DFT results

compound  symmetry  case  method  remark  result  lab value
In2HgPt3  #123  -  r2SCAN  -  density of states N(E) averaged over approximately EF ± 0.2 eV 0.429 states/eV per atom  -
W3V  #71  -0.8% biaxial strain in the (010) plane  PBEsol  -  density of states N(E) averaged over approximately EF ± 0.2 eV 0.399 states/eV per atom; Fermi velocity averaged over the Fermi surface 7.223 10⁵ m/s; strain energy 3.055 meV per atom; ⟨σ∥⟩ (tension positive) -3.922 GPa  -
Pt6WCr  #187  -  MACE-MPA-0 (machine-learned potential)  without LO-TO splitting  ω_max(Γ) 180 cm⁻¹  -
Mg2CdCo4O7  R3m  -  PBEsol  -  formation energy -1.27 eV atom⁻¹  -
Cd6Si2NF  #225  -  PBEsol+U  -  density of states N(E) averaged over approximately EF ± 0.2 eV 0.386 states/eV per atom  -
C6H6N2O2S  #2  -  rVV10  doubtful  directionally averaged hole effective mass (harmonic mean) 6.113 mₑ  -
GaMn2Nb  #225  on the lattice of MoMn2Ga  PBEsol  -  C12 211.1 GPa; C44 146.5 GPa; max. atomic spin moment ms 1.131 μ_B; Poisson's ratio (Hill) 0.311; aggregate compressional wave velocity VP 6.737 km/s; transverse elastic wave velocity in the polycrystal 3.530 km/s  -
monoclinic tetrathiafulvalene (C6H4S4)  -  -  GW (G0W0 from r²SCAN)  -  computed band gap 3.14 eV  -
Ag2SiTe3  #44  -1.5% uniaxial strain along [100]  PBEsol  -  strain energy 0.833 meV per atom; σ (uniaxial, tension positive) -0.591 GPa  -
Zn3Cu2PdSc2Hf  #38  -1.5% biaxial strain in the (001) plane  PET-OMat-S (machine-learned potential)  -  strain energy 3.429 meV per atom; ⟨σ∥⟩ (tension positive) -2.231 GPa  -
Bi2In3Cu2  #12  -  r2SCAN  -  avg. NN distance at the Bi site (10 neighbors) 3.296 Å  -
In4NP2As  #156  -  MACE-MPA-0 (machine-learned potential)  -  bulk modulus 64 GPa  -
SiO2  P6222  +1.2% uniaxial strain along [0001]  MACE-MPA-0 (machine-learned potential)  -  strain energy 0.672 meV per atom; σ (uniaxial, tension positive) 1.308 GPa  -
Al3Ag4La  #166  on the lattice of LaPd4Al3  r2SCAN  -  density of states N(E) averaged over approximately EF ± 0.2 eV 0.364 states/eV per atom  -
Al5Ni2PtCo2  #123  -  PBEsol+DMFT  -  largest lasting magnetic moment of any d shell in the paramagnetic regime 0.151 μ_B; maximum equal-time d-shell moment 1.326 μ_B; quasiparticle mass enhancement 1.226  -
LuAg4  I4/m  -  r2SCAN  -  a-axis lattice constant 6.699 Å; c 4.146 Å; crystallographic density Dx 10.82 g/cm3; mean distance to the closest neighbouring atom 2.942 Å  a = 6.67, c = 4.158 Å (MoNi4 type (D1a), powder)